First-principles data

Calculations on Ca4Mn3RuSi4 [P-4m2] with DFT (r2SCAN) yield a magnetisation μ_0M of 0.13 T and a spin polarization of the density of states at the Fermi level of -3 %.
Calculations on Hg3MnBr8 [R-3m] with r2SCAN+U+rVV10 yield an avg. Bader vol. (Hg) of 20.7 Å3, an avg. Bader vol. (Mn) of 12.4 Å3 and an avg. Bader vol. (Br) of 33.9 Å3.
Calculations on AgCl2F4Pd [P-1] with DFT (r2SCAN) yield a mean local plus induced spin moment per Ag atom of 0.98 μ_B.
With DFT (r2SCAN), we obtain for SbSc5Se4 [Immm] a worst-axis resistivity scaling figure of merit ρ_0 × λ of 17.4 ×10⁻¹⁶ Ω m².